Computed values

| formula | system | functional | remark | binding energy Eb referenced to an isolated S atom, positive for a bound state, for the Fermi level at the valence band maximum of amorphous In3GaZn2O8 [eV] | energy required to remove the S atom to a free atom, with the Fermi level at midgap of amorphous In3GaZn2O8 [eV] |
|---|---|---|---|---|---|
| V_O + S near the interface of a-Al2O3 on a-In3GaZn2O8 | within non-crystalline Al2O3, 0.4 Å from interface no. 1 | DFT-r2SCAN | one site in one model; a lower structure may be missing; the passivant doesn't stay bonded at the defect; its depth differs with its charge; not checked against measurements | 2.90 | 1.35 |